First-principles data

KGaSn2Se6 in P1
functional: HSE06
calculated band gap: 1.98 eV